## SrZn(CO3)2 (R-3)
r²SCAN results
atomic volume: 12 Å^3/atom

## SnPd5Mn2 (Pbam, orthorhombic)
r²SCAN results
bulk modulus K: 150 GPa

## Ir5Rh (P4/mmm, tetragonal)
r²SCAN+rVV10 results
shear modulus G: 235 GPa
Young's modulus: 583 GPa

## super-tetragonal FeBiO3
r²SCAN+U results
E_f: -1.5 eV/atom

## OsPr3Si(133) (Fmmm, orthorhombic)
r²SCAN results
surface formation energy: 0.9 J/m2

## Ti3CO2 (Fddd)
r²SCAN results
shear modulus G: 132 GPa
Young's modulus: 333 GPa

## GaLiNa2As2 (Cmce, orthorhombic)
HSE results
magnetic moment per atom: 0.0 μ_B/atom

## UNd6O12 (R-3, rhombohedral)
r²SCAN results
shear modulus G: 58 GPa
Young's modulus: 151 GPa